First-principles data

| Formula | Space group | System | Theory | Result |
|---|---|---|---|---|
| ordered In0.5Ga0.5N (11-20) | P3m1 | 10.1 Å thin film | HSE06@PBE | electron affinity 4.43 eV |
| zinc tin antimonide (110) | I-42d | 6.7 Å thin film | PET-MAD-S 1.6 (machine-learned potential) | surface energy 0.56 J/m² |
| ordered Ta0.5Nb0.5N | Imm2 | - | DFT-PBE | energy of formation -1.14 eV per atom |
| Ti4N4SO | Cm | - | DFT-PBEsol | energy of formation -1.60 eV per atom |
| Si2CGe (11-20) | P3m1 | 6.9 Å thin film | DFT-PBEsol | electron affinity 4.36 eV |
| zinc-blende Sn0.5Ge0.5 | - | substitutional Bi on the Sn site (Bi(Sn)), 1/16 substitution | DFT (LDA) | density of states within about 0.4 eV of the Fermi level 0.140 states/eV per atom |
| niobium molybdenum selenide (NbMoSe4) | P-6m2 | substitutional Bi on the Mo site (Bi(Mo)), 1/4 substitution | r2SCAN+D3(BJ) | lattice constant a 3.489 Å; lattice constant c 12.73 Å; mean distance from the doped site to its 6 nearest neighbours 2.771 Å; change in volume per atom 5.336 % |
| Ge3Si5 | P3m1 | Sb substituting for Si (site 3 of 5), 1 in 20 | DFT (LDA) | substitution energy 0.88 eV |
| ordered Ta0.5Nb0.5As0.5P0.5 (010) | Imm2 | 6.8 Å thin film | DFT-PBEsol | work function 4.73 eV |
| Ga4Al2As3NP2 | C2 | - | DFT-PBE | energy of formation -0.39 eV per atom |
| Nb2CAs MAX phase | P63/mmc | B substituting for C, 1 in 8 | DFT-PBEsol | lattice constant a 3.308 Å; lattice constant c 11.89 Å; mean distance from the doped site to its 6 nearest neighbours 2.255 Å; change in volume per atom 0.455 % |
| LaRu2Al2B | P4/mmm | - | DFT-PBEsol | density of states within about 0.4 eV of the Fermi level 0.420 states/eV per atom |